DFT results

According to N12-SX, the Cd4ZnTe5 (100) surface in I-4 (5.1 Å film) has a calculated min. direct gap of 2.503 eV. Experimentally, Cd0.8Zn0.2Te (alloy, F-43m) has an optical gap of 1.57 eV (300 K, transmission cut-on energy, optical transmission).
According to HISS, a two-dimensional structure of Sb2S2Te in R3m (1 layer) has a calculated min. direct gap of 1.627 eV.
According to TM, the (010) surface of PdNiTe in Pnma (3.7 Å film) (remark: doubtful: the gap is so narrow that the bands may be crossed or inverted) has a calculated min. direct gap of 0.101 eV.
According to HSE06, the BiGaO3 (010) surface in Pmc21 (17.6 Å film) has a calculated min. direct gap of 2.948 eV.
At the HSE06 level, the Ba2TiSe4 (100) surface in I4/mmm (12.3 Å film) (remark: doubtful: the cell's symmetry or starting geometry may have kept it from a lower structure) shows a calculated min. direct gap of 0.762 eV.
According to LDA, a two-dimensional structure of Al2Se5 in C2/m (1 layer) has a calculated min. direct gap of 1.588 eV.
According to HISS+SOC, the (010) surface of Cu2HgGeS3Te in Cm (4.0 Å film) has a calculated min. direct gap of 2.586 eV.
According to HSE06, the (11-20) surface of GaAl3P3As in P3m1 (9.7 Å film) has a calculated min. direct gap of 2.535 eV.
According to N12-SX, the Rb4SeTe (11-20) surface in R-3m (5.8 Å film) has a calculated min. direct gap of 2.291 eV.
At the HSE06 level, the Ge2SeTe (11-20) surface in R3m (6.1 Å film) shows a calculated min. direct gap of 1.272 eV.
At the HSE06 level, a (010) film of BaZnP (about 12 Å thick (on the ordered crystal's own axes)) shows a calculated min. direct gap of 0.703 eV.
According to TASK, the Ag2CdSiSeTe3 (010) surface in Cm (8.8 Å film) has a calculated min. direct gap of 1.741 eV.
At the HSE06 level, the CdZn4Te5 (010) surface in Cm (8.7 Å film) shows a calculated min. direct gap of 2.554 eV.
According to HSEsol+SOC, the K4ThO4 (010) surface in C2/m (7.5 Å film) has a calculated min. direct gap of 2.338 eV.
At the PBE0@PBE level, the B3 aluminum arsenide (110) surface (8.0 Å film) shows a calculated min. direct gap of 3.021 eV. When bulk AlAs (zincblende, F-43m) is measured, the smallest direct gap is 3.0 eV.
At the HISS level, a (010) slab of IrAsTe (about 12 Å thick) shows a calculated min. direct gap of 1.443 eV.